Pb3MgGeTe5 (space group R3m)
functional: HSE06 hybrid DFT
remark: doubtful
conduction-band effective mass: 0.15 m_0

MgZnO2 (space group R3m), -0.5% biaxial strain in the (0001) plane
functional: GGA-PBEsol
lattice parameter a: 3.212 Å
lattice parameter c: 31.61 Å
mass density: 4.291 g/cm^3
mean nearest-neighbor separation: 1.967 Å
shortest Zn–neighbor distance in the first coordination shell: 1.967 Å
longest center-to-vertex distance in the Zn coordination polyhedron: 1.976 Å

orthorhombic V5Mo3 (space group Pmm2)
functional: PET-OMat-S (machine-learned potential)
bulk modulus B_0: 201 GPa

rhombohedral GaAuBi2 (space group R3m)
functional: GGA-PBEsol
DOS within ~0.2 eV of E_F: 0.538 states/eV per atom
average Fermi velocity: 5.965 10⁵ m/s

tetragonal ZrRuPdGa (space group I-4m2)
functional: r2SCAN meta-GGA
bulk resistivity at room temperature: 19.0 uOhm cm

EuAs2O4I (space group P4/mmm)
functional: HSE06 hybrid DFT
V/N: 15.6 Å^3/atom

orthorhombic K3Na6As2P (space group Immm), +3% biaxial strain in the (010) plane, other dimensions held
functional: DFT-LDA
calculated energy gap: 0.23 eV

tetragonal BaCa2Zn (space group P4/mmm)
functional: HSE06 hybrid DFT
calculated energy gap: 0.00 eV

monoclinic LaY2CuO6 (space group Pm)
functional: r2SCAN meta-GGA
mean nearest-neighbour (NN) distance of lanthanum for a coordination number of 6: 2.392 Å
mean nearest-neighbour (NN) distance of yttrium for a coordination number of 6: 2.340 Å

cubic MgNbZnNi (space group F-43m)
functional: DFT-LDA
remark: without LO-TO splitting
ω_max(Γ): 306 1/cm

tetragonal ZrAlSe (space group P4/nmm)
functional: r²SCAN+rVV10
DOS within ~0.2 eV of E_F: 0.451 states/eV per atom

Ba2Bi2O5 (space group P4/mmm)
functional: r2SCAN meta-GGA
E_f: -2.04 eV/atom